MnNbP2 in P-3m1, (10-10) surface, 5.6 Å film by DFT (PBEsol) => surface energy 1.77 J/m2
beta-MoGe2 in I4/mmm, W substituting for Mo, under +1% of biaxial strain in the (001) plane, 1 in 9 by optB88-vdW (remark: doubtful: it includes the strain energy of another functional's geometry) => substitution energy 0.62 eV
NbMo3S7Se in P3m1, P substituting for S (site 6 of 7), 1 in 21 by PBE+D3(BJ) => density of states within about 0.4 eV of the Fermi level 0.213 states/eV per atom
SnGe3Se2Te2 in Pm by GLLB-SC (remark: doubtful) => hole mass (harmonic mean over directions) 0.213 m_e
InAlAsSb in R3m, (11-20) slab, t_film = 8.8 Å by DFT (PBEsol) (remark: doubtful: it includes the strain energy of another functional's geometry) => surface energy 0.57 J/m2
In2Ga3As5 in C2 by PBE+D3 (remark: doubtful: it includes the strain energy of another functional's geometry) => formation energy -0.31 eV/atom
chalcopyrite ZnGeAs2, neutral vacancy on the Ge sublattice (VGe), simulation box of 32 atoms by DFT (PBE) => mean outward shift of the defect site's first shell of neighbours -0.240 Å, largest shift of a host atom 0.240 Å
In2GaSb3 in Pm by MACE-MPA-0 (machine-learned potential) => elastic Debye temperature 195.9 K
HfWN2 in P-6m2 by SevenNet-l3i5 (machine-learned potential) (remark: without LO-TO splitting) => highest zone-center phonon frequency 535 cm-1
B1 SrS, (001) slab, t_film = 17.7 Å by DFT (r2SCAN) => ionization energy 4.71 eV
TiMoC in P3m1, (11-20) slab, t_film = 4.5 Å by DFT (PBEsol) => mean distance to the nearest neighbour 2.025 Å, distance between the film's outermost nuclei 2.960 Å, shortest distance between two atoms 1.993 Å
RuRh in C2/m, (001) surface, 18.5 Å film by DFT (PBEsol) (remark: doubtful: it includes the strain energy of another functional's geometry) => surface energy 3.01 J/m2